Computed values

Crystal; System; Functional; Remark; Result
amorphous Ga2O3; "O atom (bonded to 3 Ga; 3.43 Å from the defect) at interstitial H (charge -1; as a hydroxyl; nearest metals Ga at 2.4 Å, Ga at 2.4 Å, Ga at 2.8 Å, Ga at 3.2 Å and Ga at 3.4 Å)"; DFT (r2SCAN); "such values missed their lab check; a learned potential made the glass; metals trap two of the electrons, and in HSE06 such forms are almost never as stable as charge +1; includes a lasting rearrangement of the glass"; "quadrupole coupling C_Q of ¹⁷O 5.62 MHz; field-gradient asymmetry η 0.07"
amorphous 3:1:2 indium-gallium-zinc oxide; "O atom (bonded to 1 In and 2 Ga; 3.94 Å from the defect) at interstitial H (charge -1; as H on metal; nearest metals In at 1.7 Å, Ga at 1.9 Å, Zn at 2.9 Å, Ga at 3.0 Å and Ga at 3.2 Å)"; HSE06 on r2SCAN geometries; "such values missed their lab check; a learned potential made the glass; usually not the lowest form at this charge"; quadrupole coupling C_Q of ¹⁷O 4.91 MHz
amorphous 1:2:1 indium-gallium-zinc oxide; O atom (bonded to 2 In and 2 Ga at 2.00 to 2.25 Å), defect-free, quenched sample 2; LAK on r2SCAN geometries; "such values missed their lab check; a learned potential made the glass"; quadrupole coupling C_Q of ¹⁷O 3.09 MHz
non-crystalline InGaZnO4 formed by cooling at 3 kelvin per picosecond; "O atom (bonded to 1 In and 2 Ga; 3.53 Å from the defect) at interstitial H (charge +1; as a hydroxyl; nearest metals Zn at 2.4 Å, In at 2.6 Å, In at 2.7 Å, Zn at 2.9 Å and Zn at 3.0 Å)"; LAK on r2SCAN geometries; "such values missed their lab check; a learned potential made the glass"; quadrupole coupling C_Q of ¹⁷O 4.03 MHz
amorphous 2:1:1 indium-gallium-zinc oxide; "O atom (neighbours Ga at 2.03 Å (which has 5 O), In at 2.03 Å (4 O), In at 2.27 Å (5 O), In at 2.28 Å (5 O); 2.56 Å from the defect) at an O vacancy holding one H (charge +1; as H on metal; the missing O was bonded to 4 In; nearest metals In at 2.0 Å, In at 2.3 Å, In at 2.5 Å, In at 2.7 Å and In at 3.6 Å)"; LAK on r2SCAN geometries; "such values missed their lab check; a learned potential made the glass"; "quadrupole coupling C_Q of ¹⁷O -2.01 MHz; field-gradient asymmetry η 0.44"
amorphous 1:3:2 indium-gallium-zinc oxide; "O atom (bonded to 1 In, 1 Ga and 1 Zn; to 1 Ga and 2 Zn without the defect; 2.87 Å from the defect) at an O vacancy (charge +2; the missing O was bonded to 2 In and 2 Zn; nearest metals In at 2.0 Å, In at 2.2 Å, Zn at 2.7 Å, Zn at 3.2 Å and Zn at 3.7 Å)"; HSE06 on r2SCAN geometries; "such values missed their lab check; a learned potential made the glass"; quadrupole coupling C_Q of ¹⁷O 5.22 MHz
amorphous 1:1:2 indium-gallium-zinc oxide; "O atom (bonded to 2 In and 2 Zn; 2.90 Å from the defect) at an O vacancy (charge 0; the missing O was bonded to 1 In, 1 Ga and 2 Zn; nearest metals Zn at 1.6 Å, Zn at 1.7 Å, In at 2.1 Å, Ga at 2.9 Å and Ga at 3.7 Å)"; DFT (r2SCAN); "such values missed their lab check; a learned potential made the glass; includes a lasting rearrangement of the glass"; "quadrupole coupling C_Q of ¹⁷O 2.58 MHz; field-gradient asymmetry η 0.71"
Ga-Zn-O in the amorphous phase (Ga:Zn at. ratio 5:1); "O atom (bonded to 2 Ga and 1 Zn; 3.95 Å from the defect) at interstitial H (charge +1; as a hydroxyl; nearest metals Ga at 2.5 Å, Ga at 2.5 Å, Zn at 2.5 Å, Zn at 2.5 Å and Ga at 2.6 Å)"; LAK on r2SCAN geometries; "such values missed their lab check; a learned potential made the glass; includes a lasting rearrangement of the glass"; quadrupole coupling C_Q of ¹⁷O 5.07 MHz